Crystal	Space group	Theory	Computed bandgap [eV]
C12H19BO3	P-1	HSE	4.79